Calculated properties

r2SCAN+rVV10 run on C13H14Cl2SiZr (space group P-1, triclinic) finished: mean Zr Bader volume = 12.3 Å3, mean Si Bader volume = 5.0 Å3, mean C Bader volume = 11.6 Å3, mean H Bader volume = 6.6 Å3, mean Cl Bader volume = 33.4 Å3
r²SCAN run on Ac2AuO2 (space group I4/mmm, tetragonal) finished: reflectance at 450 nm = 18 %, reflectance at 550 nm = 12 %, reflectance at 633 nm = 6 %, reflectance at 650 nm = 6 %
r²SCAN run on Mg4ZnGa3 (space group P4/mmm) finished: first-neighbor distance r(Mg–Ga) = 2.86 Å, first-neighbor distance r(Mg–Zn) = 2.86 Å
r2SCAN+U+rVV10 run on PbInTiBr6 (space group P1, triclinic) finished: electron effective mass in a direction tilted 15 degrees from the c axis = 4.5 m_e, electron effective mass along a direction 16° from [1−11] = 8.9 m_e, electron effective mass along a direction 10° from [110] = 9.7 m_e